DFT results

the reaction Zr(CH3CH(CH2)CH3)CpCl2* + H* → ZrCpCl2* + CH3CH(CH3)CH3* on Al-terminated D023-ZrAl3(110) was studied in rev-vdW-DF2, where its Zr-C bond length in the transition state (breaking bond) equals 2.51 Å, its length of the forming C-H bond in the transition state equals 1.57 Å, its magnitude of the TS imaginary frequency with the slab atoms held fixed equals 947 1/cm, its q<sub>ads</sub>(TS), net Bader charge equals -1.09 e and its ΔZPE‡ (forward) equals 0.00 eV.

Within RPBE//rev-vdW-DF2, CH3 adsorbed on Si-terminated C54-TiSi2(111) precovered with 17.6 Ti per nm² (1.36 nm² cell) (remark: the same calculation in rev-vdW-DF2 missed its lab check on clean surfaces; the program warned about an electronic state) is found to have an adsorbate binding energy (negative = attractive) of -2.34 eV and an adsorption energy relative to that on the clean surface (positive = destabilized) of -0.63 eV.

Within r2SCAN+rVV10, Co_6/TiN(111) with 1 ML O in the next-layer N sites and H bonded to 1/3 of the O (adsorbed without reacting with the surface) (remark: this method missed its lab check; a larger cell may hold a lower, longer shape; rests on an intact structure that is metastable against reacting with the surface; an idealized termination; the flat form isn't level) is found to have an energy of the heaped or upright form relative to the flat-lying form of -1.30 eV.

Cd<sub>Ti</sub> in antiferrodistortive O<sub>3</sub>SrTi (spin magnetic moments of 1 and 0 μB in charge states +1 and 0, respectively, metastable in charge state 0) was studied in DD-r2SCAN (remark: depends on the cell's size; may include a distortion of the host itself; from an extrapolated curve; such values missed their lab check), where its energy released on relaxing charge state +1 from the equilibrium geometry of charge state 0 to its own equals 1.32 eV and its S (q = +1, from the q = 0 geometry) equals 36.

The reaction Al(CH3)2* + H* → AlCH3* + CH4(g) (elimination from an adsorbed fragment; the group's CH3 leaves with the other site's H) at two bonded surface atoms (Ga-H and N-Al(CH3)2) on otherwise uncovered (10-10) surface of GaN (surface cell area 1.32 nm²) was studied in rev-vdW-DF2//r2SCAN+rVV10 (remark: not checked against measurements; the surface rearranged as it relaxed), where its activation energy relative to the initial point of the path equals 1.94 eV and its ΔE‡_rev (adsorbed products) equals 1.10 eV.

An O atom (of a hydroxyl; neighbours Zn at 1.94 Å (which has 4 O), In at 2.07 Å (6 O); H at 1.001 Å; 1.0 Å from the defect) at interstitial H (charge +1; as a hydroxyl; nearest metals Zn at 2.4 Å, Zn at 2.5 Å, In at 2.6 Å, In at 2.9 Å and Zn at 2.9 Å) in a-InZnO (In:Zn = 1:3) was studied in DFT-r2SCAN (remark: such values missed their lab check; a learned potential made the glass; includes a lasting rearrangement of the glass), where its ¹⁷O quadrupolar coupling constant C_Q equals -4.94 MHz and its asymmetry η<sub>Q</sub> of the quadrupole coupling tensor equals 0.81.

Within PBEsol (partly with r2SCAN force constants) + T-matrix, Ca<sub>Si</sub> in 4H-CSi (4H polytype, quasi-cubic Si site, q = +1, spin moment 3 μ<sub>B</sub>) (remark: not checked against measurements; the defect's scattering is probably a little low; a charged defect's resonance can depend on the cell's size; leaves out scattering by the defect's spin or reorientation; from a small supercell, whose images affect the defect strongly) is found to have a minimum resonant phonon-scattering frequency, sharp or broad, from the phase shifts δ(ω) of 3.9 THz.

Within LAK with a full core hole on r2SCAN geometries, an O atom (neighbours Ga at 1.84 Å (which has 4 O), Ga at 1.95 Å (4 O), Ga at 2.09 Å (4 O); 1.99 Å from the defect) at an O vacancy (charge +2; the missing O was bonded to 3 Ga; nearest metals Ga at 1.7 Å, Ga at 2.4 Å, Ga at 2.7 Å, Ga at 2.9 Å and Ga at 3.2 Å) in a-GaZnO (Ga:Zn = 5:1) (spectral broadening 1 eV, measured ZnO peak used as the energy calibration standard) (remark: not checked against measurements; a learned potential made the glass) is found to have an O K-edge absorption cross section at the 1st of 4 peaks of 1.20 Mb, an O K-edge absorption cross section at the 2nd of 4 peaks of 1.14 Mb, an O K-edge absorption cross section at the 3rd of 4 peaks of 0.65 Mb and an O K-edge XAS intensity at the top of peak 4 of 4 (as a cross section) of 0.64 Mb.

Within r2SCAN+rVV10, Pt(MeCp)Me3 adsorbed on bare hexagonal La2O3(0001) (non-dissociative adsorption, θ = 0.83 nm⁻²) (remark: not checked against measurements) is found to have an electronic adsorption energy ΔE<sub>ads</sub>, exothermic negative of -0.81 eV.

Within HSE06 ΔSCF on r2SCAN+rVV10 geometries, a C atom (in C6H16HfN2; bonded to 2 H, N and C; one of 2 alike) of the adsorbed product of the step O-H* + O-Hf(NEtMe)3* → (O)2Hf(NEtMe)2* + HNEtMe (earlier: Hf(NEtMe)4 binds at O-H and loses NEtMe as HNEtMe) on OH-terminated m-ZrO<sub>2</sub>(-111) (4.5 bridging OH nm⁻²) (adsorbed at a surface density of 0.75 × 10¹⁴ per cm²) (remark: not checked against measurements; the product may have lower forms) is found to have a C 1s chemical shift referenced to the carbon atom bonded to 2 H, N and C in the free tetrakis(ethylmethylamido)hafnium molecule of -0.80 eV.

An In atom (with a share of the trapped electrons; neighbours O at 2.21, 2.23, 2.26, 2.26 and 2.53 Å; nearest metal In at 3.12 Å; 1.76 Å from the defect) at an O vacancy (charge 0; the missing O was bonded to 4 In; nearest metals In at 1.8 Å, In at 1.9 Å, In at 2.2 Å, In at 2.9 Å and In at 3.5 Å) in amorphous In2O3 was studied in DFT-r2SCAN (remark: such values missed their lab check, which had only other elements; a learned potential made the glass; it may ionize in a larger cell), where its indium-115 quadrupolar coupling C_Q equals 155 MHz and its asymmetry η<sub>Q</sub> of the quadrupole coupling tensor equals 0.53.

A Si atom (bonded to 4 O at 1.61 to 1.64 Å; 4.3 Å from the defect's centre; 2.5 Å into the amorphous SiO2 from the Si/SiO2 interface at the channel's lower face) at interstitial H (charge -1; 1.8 Å into the amorphous SiO2 from the SiO2/Hf0.5Zr0.5O2 interface nearest the channel's lower face) in a stack of Hf<sub>0.5</sub>Zr<sub>0.5</sub>O<sub>2</sub>/SiO<sub>2</sub>/(001) Si heterostructure was studied in PBEsol ΔSCF on HSE06 geometries (remark: atoms' shifts narrowly missed their lab check; one small model of the interface; the frozen core made Si's shifts 12% too large in test molecules; includes this model's interface dipole), where its Si 2p core-level shift relative to the mean binding energy inside defect-free Si equals 2.18 eV, its silicon 2p chemical shift excluding final-state screening, referred to the average photoemission line inside the Si without the defect equals 0.37 eV and its core-hole relaxation contribution to the Si 2p photoelectron binding-energy shift, with zero at the mean line inside the defect-free silicon equals 1.81 eV.